Computed values

r2SCAN+rVV10 run on orthorhombic Cd2GeO4 (Pnma) finished: mass density = 5.44 g/cm3, energy relative to competing phases = 91 meV/atom, cohesive energy of the solid = 4.11 eV atom⁻¹ [experiment: density = 6.4 g/cm³ (olivine, direct density measurement)]
r2SCAN+U run on rhombohedral MgMnTi2O6 (R3), (11-20) facet, on: cation finished: adsorption energy of CO at a cation site = -0.57 eV
HSE06 run on rhombohedral HgGaSbTe (R3m) finished: calculated smallest direct gap = 0.23 eV
r²SCAN run on orthorhombic Ir3Si4 (Pnma), (011) facet finished: vacuum work function = 4.81 eV
HSE06+D3 run on CuAuInAlTe4 (I-4) finished: calculated smallest direct gap = 1.27 eV, calculated band gap in the presence of spin-orbit coupling = 1.06 eV, mass density = 6.59 g/cm3, energy relative to competing phases = 15 meV/atom
r²SCAN run on Zr6C3O2 (C2/m), (131) surface finished: γ_surf = 1.72 J/m^2
r²SCAN run on tetragonal Ta2Tc (I4/mmm) finished: volume = 16.6 A^3/atom
r2SCAN+rVV10 run on Nb2PtAl3 (P63/mmc) finished: volume = 15.5 A^3/atom
r²SCAN run on monoclinic Fe5Al (C2/m), interstitial boron finished: single-atom boron binding energy in the host = -0.61 eV, ΔV on adding one B atom = 7.7 Å^3, ΔM_tot of the cell on adding one B atom = -0.90 Bohr magnetons
r²SCAN run on scheelite-type YVO4 (I41/a) finished: shear modulus μ = 64 GPa, tensile modulus = 169 GPa [experiment: YVO4 (I41/amd): Young's modulus = 133 GPa]
r²SCAN run on monoclinic PdV2O6 (C2/c) finished: volume = 13.9 A^3/atom
r²SCAN run on tetragonal Sr3Ru4O12 (I4/mmm) finished: maximum local magnetic moment = 1.32 Bohr magnetons, magnetization = 0.50 T, unsigned degree of spin polarisation at E_F = 86 %, FM stabilisation energy against the most favourable competing order = 7 meV per magnetic atom
the study of doping limits (r2SCAN, against HSE06's band edges) run on orthorhombic SrAl2O4 (Pnma) finished: p-type doping limit above the VBM = 1.40 eV, E_CBM − E_pin for n-type doping = 1.97 eV
r²SCAN run on HfZrZn2 (Fm-3m), (110) surface (remark: on (110), O next to Hf and Zr, H to Hf, Zn and Zr) finished: E_ads(dissociated H2O, adjacent fragments, r2SCAN) = -3.45 eV
r2SCAN+rVV10 run on CdZn2Se3 (Cmc21), (100) surface finished: γ_surf = 0.48 J/m^2
r2SCANh run on rhombohedral Cd12Zn4TeS15 (R3m) finished: enthalpy of formation = -0.85 eV atom⁻¹
r2SCAN+rVV10 run on Lu4Hf3O12 (P-1) finished: volume = 12.4 A^3/atom
r²SCAN run on dehydrated natrolite (Na2Al2Si3O10) (C2) finished: enthalpy of formation = -2.95 eV atom⁻¹ [experiment: Na2Al2Si3O10 (phase not stated): formation enthalpy = -1242 kcal/mol (298 K)]
r²SCAN run on SrRh3Si2 (Imma) finished: enthalpy of formation = -0.95 eV atom⁻¹
r²SCAN run on orthorhombic MgPd2Si (Cmcm), (130) facet finished: meta-GGA (r2SCAN) adsorption energy for *H = -0.29 eV, meta-GGA (r2SCAN) adsorption energy for *S = -1.29 eV, E_ads(H) − E_ads(S) (r2SCAN) = 1.00 eV
r²SCAN run on La3BeAlS7 (P63), (10-10) surface finished: γ_surf = 0.56 J/m^2
r2SCAN+rVV10 run on trigonal Hf2Zr2O (P-3m1) finished: enthalpy of formation = -1.07 eV atom⁻¹
r2SCAN+rVV10 run on tetragonal AgCuZnSnTe4 (I-4), temperature: 300 finished: κ_L along the highest-κ direction at 300 K (r2SCAN, BTE) = 3.54 W m-1 K-1, average LTC at 300 K excluding isotope scattering, from r2SCAN Boltzmann transport calculations = 3.41 W m-1 K-1, Γ_4ph/Γ_total of heat-carrying phonons at 300 K (r2SCAN, BTE) = 20.8 %, phonon mean free path at 50% cumulative lattice thermal conductivity at 300 K (BTE, r2SCAN) = 89.7 nm, lattice thermal conductivity along the a axis at 300 K from the Boltzmann transport equation with r2SCAN = 3.54 W m-1 K-1, κ_lat,b (300 K, BTE, r2SCAN) = 3.54 W m-1 K-1
r²SCAN run on monoclinic Sc8C2N3 (C2/m), (111) facet finished: γ_surf = 1.50 J/m^2